Simulation summary

harmonic transition-state theory on rev-vdW-DF2 predicts that the bond-breaking step that turns adsorbed AlCl2I into adsorbed AlCl2 plus iodine adatom on Al/Ir-terminated IrAl(110) (remark: this method missed its lab check on barriers) has a log10(kf/s⁻¹) at 200 °C of 12.3, a log10(kf/s⁻¹) at 300 °C of 12.3, a log10(kf/s⁻¹) at 400 °C of 12.3, a base-10 logarithm of the per-site reverse rate constant in s⁻¹ at 300 °C and unit coverages of 9.8 and a base-10 logarithm of the reactive sticking coefficient at 300 °C of 0.0. HSE06 (partly with r2SCAN force constants) + T-matrix and Boltzmann transport gives Y on In's site in bixbyite In2O3 [Ia-3] (C2-symmetric In site, neutral, 1e20 defects/cm³) (remark: the same calculation in r2SCAN missed its lab check) a mean phonon relaxation rate due to defect scattering at 0.5 THz of 0.0030 ns⁻¹, a mean phonon relaxation rate due to defect scattering at 1 THz of 0.043 ns⁻¹, a mean phonon relaxation rate due to defect scattering at 1.5 THz of 0.21 ns⁻¹, a mean phonon relaxation rate due to defect scattering at 2 THz of 0.67 ns⁻¹, a mean phonon relaxation rate due to defect scattering at 3 THz of 3.5 ns⁻¹ and a mean phonon relaxation rate due to defect scattering at 4 THz of 6.1 ns⁻¹. LAK on r2SCAN geometries predicts that an In atom (bonded to 6 O at 2.03 to 2.42 Å) in amorphous In-Ga-Zn oxide (In:Ga:Zn = 2:2:1) (defect-free, quenched sample 5) (remark: such values missed their lab check, which had only other elements; a learned potential made the glass) has a quadrupole coupling constant C_Q of ¹¹⁵In of -360 MHz. RPBE//rev-vdW-DF2 gives the loss of one Br atom from adsorbed MoO2Br2 to the Mo(110) surface, leaving MoO2Br* and Br*, at a bromine precoverage of 5.3 atoms per nm² (in-plane cell area 1.12 nm²) (remark: the layer rearranges into a higher form than its reference, and a lower one may exist; the barrier may be too high, as the path starts above the reactants' lowest state) an intrinsic activation energy of the surface step, from the adsorbed reactant of 0.26 eV.